Simulation summary

| compound | symmetry | theory | average partial charge on lanthanum by Bader partitioning [e] | average partial charge on zinc by Bader partitioning [e] | average partial charge on aluminum by Bader partitioning [e] |
|---|---|---|---|---|---|
| La3Zn2Al4 | C2/m | r2SCAN | 1.32 | -1.08 | -0.45 |